DFT results

Ti₆C₅ [C2/m, #12] / r2SCAN / ΔEf: -0.98 eV per atom